Formula; Space group; Case; Theory; Volume per atom [Å³/atom]
Ge2PbSi; P3m1; -; DFT-PBEsol; 26
MoSeTe; P-6m2; +1% biaxial strain in the (0001) plane; rev-vdW-DF2; 23
Co6Ge2Si; P-6; -; DFT-PBEsol; 11
Co4MnNi3; P-4m2; +1% uniaxial strain along [001]; DFT-PBEsol; 11